crystal  symmetry  case  theory  electron affinity [eV]
B3N2P  I-4m2  (100)-oriented surface, 8.3 Å thick film  TASK  3.74